Crystal	System	Theory	Remark	Shortest bond length of the La atom, to O [angstrom]	Atoms-in-molecules (AIM) net charge on the lanthanum atom [e]
substitutional La_Ti in the TiN(001)-electrode/a-HfO2/TiN(001)-electrode stack	site coordinated to 5 N and 1 O, 0.7 Å from the electrode's surface plane at interface 1, 8.6×10¹³ cm⁻²	r²SCAN	one site in one model	2.240	1.90